Computed values

DFT (LDA) gives Y3RhAl3Ge2 (P-62m, No. 189) (remark: doubtful: it includes the strain energy of another functional's geometry) an energy of formation of -0.95 eV/atom. PBEsol+D3(BJ) predicts that ordered In0.25Ga0.75Sb0.5As0.5 (Pmm2, No. 25) (remark: doubtful: it includes the strain energy of another functional's geometry) has an energy of formation of -0.11 eV/atom. DFT-r2SCAN gives MoZn (P21/m) an energy of formation of 0.05 eV/atom. DFT-HSE06 predicts that tritin tetraoxide (P21/c, No. 14) (remark: doubtful: it includes the strain energy of another functional's geometry) has an energy of formation of -1.45 eV/atom.